With r2SCAN+D3(BJ)-ATM, we obtain for HfZnO3 (space group R3c, rhombohedral) a volume of 11 Å³ per atom.
Calculations on YScLi2Se4 (space group P2/m, monoclinic) with MGGAC (remark: doubtful) yield a mean electron effective mass of 0.59 electron masses.